Computed values

crystal, symmetry, system, functional, remark, result
IrAg2CuAl4, P3m1, -, r2SCAN+rVV10+SOC, doubtful: it includes the strain energy of another functional's geometry, formation energy from the elements -0.27 eV atom⁻¹
PbBrI, "C2/m, #12", -, AFQMC, -, crystal binding energy relative to isolated atoms 2.932 eV atom⁻¹
chalcopyrite AgAlS2, I-42d, -, HSE, -, frequency of the highest optical mode at Γ in the computed cell 439.6 cm⁻¹
CsCl-type PdLi, -, -, HSEsol, without LO-TO splitting, top zone-centre optical mode 379 cm⁻¹
La2Al2Se3S, "Cm, #8", -, r²SCAN, -, harmonic average of the effective mass of holes over crystal directions 0.295 m_e; frequency of the highest optical mode at Γ in the computed cell 338.5 cm⁻¹; ΔH_mix relative to LaAlSe2 (Pm) and LaAlS2 (Pm) 14.15 meV per atom
MgSnPSb, "I2_12_12_1, #24", -, GGA-PBEsol, -, harmonic average of the effective mass of holes over crystal directions 0.144 m_e; arithmetic mean of the Voigt and Reuss shear moduli 19.80 GPa; modulus of elasticity (Hill average) 52.02 GPa; ν (Hill average) 0.314; polycrystalline longitudinal sound velocity 4.155 km s⁻¹
MgAg2TiSe4, "I-4, #82", +1.5% [110]/[001] shear strain, GGA-PBEsol, -, lowest optical-branch frequency at the BZ center (negative for an imaginary mode) 22.80 cm⁻¹; mean clamped-ion dielectric constant 8.851; static refractive index n(0) averaged over directions 2.975
Sr2Ga2Al2TeS7, "Cm, #8", "ε = +2.4% along [100], all other strain components zero", TM, doubtful: the cell isn't fully relaxed, σ_uniaxial (tensile > 0) 1.343 GPa
TiIrRuAl6, "P4mm, #99", -, GGA-PBEsol, without LO-TO splitting, top zone-centre optical mode 426 cm⁻¹
Nb2GaC MAX phase, P63/mmc, +1.5% biaxial strain in the (0001) plane, r²SCAN, without LO-TO splitting, top zone-centre optical mode 615 cm⁻¹
TaNbN, "P4/nmm, #129", -, BLYP, -, electronic DOS in a window of about ±0.2 eV centered on the Fermi energy 0.577 states/eV per atom
Li2SrSnTe4, "I-42m, #121", -, GGA-PBEsol, -, harmonic average of the effective mass of holes over crystal directions 0.422 m_e; arithmetic mean of the Voigt and Reuss shear moduli 12.32 GPa; modulus of elasticity (Hill average) 32.14 GPa; elastic stiffness c11 50.61 GPa; elastic stiffness c12 21.63 GPa; elastic stiffness c13 18.81 GPa
lithium metavanadate, "Cm, #8", -, HSE06+BSE, -, electron–hole binding energy of the lowest direct excitonic state 2.636 eV; lowest dipole-allowed exciton energy 2.844 eV
ZnPSe, "Pmn2_1, #31", -, MACE-MPA-0 (machine-learned potential), -, formation energy from the elements -0.12 eV atom⁻¹
Cs2RuClBr5, I4mm, -, PET-OMat-S (machine-learned potential), -, lowest optical-branch frequency at the BZ center (negative for an imaginary mode) 30.30 cm⁻¹
NiPt3, "Pmmm, #47", -, EAM (force field), -, lowest optical-branch frequency at the BZ center (negative for an imaginary mode) 71.62 cm⁻¹
Rb3KI4, Cmmm, -3% biaxial strain in the (001) plane, r2SCAN+D3(BJ)-ATM, without LO-TO splitting, top zone-centre optical mode 125 cm⁻¹
InMnVBr6, "P312, #149", -, SevenNet-l3i5 (machine-learned potential), -, formation energy from the elements -0.92 eV atom⁻¹
AgCoP, "F-43m, #216", using the RhCoP cell parameters, WC, -, electronic DOS in a window of about ±0.2 eV centered on the Fermi energy 0.835 states/eV per atom; average v_F 4.312 10⁵ m/s; maximum local spin moment 0.000 μB
PbZn3S4, P-43m, -, evGW0@PBEsol, -, calculated smallest valence-to-conduction band gap at the same k-point 2.698 eV
AgPS, "Pnma, #62", -, GGA-PBEsol, -, formation energy from the elements -0.12 eV atom⁻¹
MgScCuAg3, R3m, -, r²SCAN, -, ρ 7.037 g/cm^3; average nearest-neighbour interatomic distance 2.763 Å; cell length a 5.433 Å; cell parameter along the c axis 12.64 Å; average distance from Cu to its 6 nearest neighbors 2.626 Å; average distance from Ag to its 6 nearest neighbors 2.686 Å
SrNiGe3, "I4mm, #107", -, GGA-PBEsol, without LO-TO splitting, top zone-centre optical mode 242 cm⁻¹
Mg2Hg2SSe3, "P3m1, #156", -, HSE, -, lowest optical-branch frequency at the BZ center (negative for an imaginary mode) 22.47 cm⁻¹